DFT results

compound & symmetry & system & functional & remark & result \\
\hline
orthorhombic strontium yttrium oxide (SrY$_{2}$O$_{4}$) & Cmcm & Sr$_{Y}$ center & HSE & further charges may be stable & transition level above valence band (+1/0) 0.17 eV; transition level below conduction band (+1/0) 4.53 eV; transition level above valence band (0/-1) 0.67 eV; transition level below conduction band (0/-1) 4.03 eV \\
podlesnoite (BaCa$_{2}$(CO$_{3}$)$_{2}$F$_{2}$) & - & Va$_{F}$ center & DD-RSH-CAM & further charges may be stable & transition level above valence band (+1/0) 7.40 eV; transition level below conduction band (+1/0) 2.53 eV; transition level above valence band (0/-1) 8.70 eV; transition level below conduction band (0/-1) 1.23 eV \\
trigonal Sm$_{2}$O$_{2}$(CN$_{2}$) & P$\bar{3}$m1 & Va$_{O}$ center & DD-RSH-CAM & further charges may be stable; 4f levels left out & transition level above valence band (+2/+1) 3.25 eV; transition level below conduction band (+2/+1) 2.85 eV; transition level above valence band (+1/0) 4.19 eV; transition level below conduction band (+1/0) 1.90 eV; transition level above valence band (0/-1) 5.28 eV; transition level below conduction band (0/-1) 0.82 eV \\
tetragonal lithium calcium thulium fluoride (LiCaTmF$_{6}$) & P4$_{2}$nm & Va$_{F}$ center, 4c position, (x, y, z) = (0.2, 0.2, 0.51) & r2SCAN with HSE06 band edges & further charges may be stable; 4f levels left out & transition level above valence band (+1/0) 7.59 eV; transition level below conduction band (+1/0) 1.66 eV; transition level above valence band (0/-1) 8.34 eV; transition level below conduction band (0/-1) 0.91 eV \\